First-principles data

Crystal	Space group	Theory	Result
Mo5SiB2 T2 phase	-	r²SCAN	formation energy -0.43 eV atom⁻¹
monoclinic K6Zn2O5	#12	HSE06	theoretical energy gap 2.94 eV